DFT results

Crystal	System	Method	Remark	log10(uptake rate on H-terminated Si / uptake rate on SiO2) at 150 °C	log10(uptake rate on H-terminated Si / uptake rate on SiO2) at 250 °C	log10(uptake rate on H-terminated Si / uptake rate on SiO2) at 350 °C
Si(100)-(2×1), with one H on each dimer atom versus amorphous SiO2 with 4.1 OH per nm²	initial uptake of bis(cyclopentadienyl)ruthenium with no inhibitor, precursor at 10 Pa	transition-state theory on r2SCAN+rVV10 (no better than guessing on published processes)	this method missed its lab check on sticking probabilities; first steps on ideal surfaces, not a film's selectivity; one patch of a glass that a learned potential made; the slab has a lower form; this approach missed its lab check on selectivity	-1.9	-1.8	-2.0